B2GP-PLYP-D3(BJ)//ωB97X-D3(BJ) run on dissociative (e, 2e) ionization of an isolated CF3SO3H molecule into free OH and the loosely bound complex CF3SO2⁺, parent molecule: trifluoromethanesulfonic acid (remark: not checked against measurements) finished: thermochemical reaction threshold ΔE(0 K) = 13.03 eV
r²SCAN-D4//ωB97X-D3(BJ) run on dissociative ionization of gaseous Mo(C6H6)(CO) by electron impact to give Mo(C6H6) + CO⁺ + 2 e⁻ (remark: not checked against measurements) finished: thermochemical reaction threshold ΔE(0 K) = 16.26 eV
r²SCAN-D4//ωB97X-D3(BJ) run on gas-phase ion-pair formation e⁻ + MoO(NMe2) → Mo(NMe2)⁺ + O⁻ + e⁻ (remark: not checked against measurements) finished: thermochemical reaction threshold ΔE(0 K) = 11.35 eV
PBE0-D3(BJ)//ωB97X-D3(BJ) run on the gas-phase dissociative electron attachment e⁻ + RuOCl2 → RuOCl + Cl⁻ (remark: not checked against measurements; a ground state's spin is unsure) finished: thermochemical reaction threshold ΔE(0 K) = -0.06 eV
PBE0-D3(BJ)//ωB97X-D3(BJ) run on gas-phase dissociative ionization e⁻ + MoOCl(OtBu) → MoO(OtBu) + Cl⁺ + 2 e⁻ (remark: not checked against measurements) finished: thermochemical reaction threshold ΔE(0 K) = 17.29 eV
PBE0-D3(BJ)//ωB97X-D3(BJ) run on the gas-phase dissociative ionization e⁻ + 1,3,5-C6H3F3 → C6H3F2 (SMILES Fc1c[c]cc(F)c1) + F⁺ + 2 e⁻, parent molecule: 1,3,5-trifluorobenzene finished: thermochemical reaction threshold ΔE(0 K) = 22.77 eV
B2GP-PLYP-D3(BJ)//ωB97X-D3(BJ) run on the gas-phase dissociative electron attachment e⁻ + Pd(O2CH)2 → Pd(O2CH)⁻ (rearranged) + O2CH (remark: not checked against measurements) finished: thermochemical reaction threshold ΔE(0 K) = 1.78 eV
ωB97M-V//ωB97X-D3(BJ) run on the gas-phase dissociative ionization e⁻ + Mo(NtBu)H → Mo(NtBu) + H⁺ + 2 e⁻ (remark: not checked against measurements; a ground state's spin is unsure) finished: thermochemical reaction threshold ΔE(0 K) = 16.46 eV